Computed values

Within DFT-r2SCAN, niobium incorporated on the lead sublattice (Nb(Pb)) (6-fold site) in tetragonal Pb3O4 (sublattice concentration 1/12) is found to have a cell length a of 8.883 Å, a unit cell dimension c of 6.648 Å, an average distance from the dopant site to its 6 nearest neighbors of 2.009 Å and a volume change per atom of -0.188 %.